First-principles data

When ZnLaPO (No. 166) is calculated with sX-LDA, the calculated band gap is 1.71 eV. Measurements on ZnLaPO (phase not stated) find an optical gap of 1.7 eV (direct allowed; weak absorption tail below 3 eV, assigned with bulk data and calculations, optical absorption). We ran hybrid DFT (HSE06) on FeIr3 (P63/mmc) (on the lattice of WIr3) and found that its calculated band gap is 0.00 eV. We ran B3PW91 on Cd3S2Se (No. 186) (at 2 GPa) and found that its calculated band gap is 2.17 eV. We ran DFT (LDA) on KScSeTe (R3m) and found that its calculated band gap is 0.64 eV.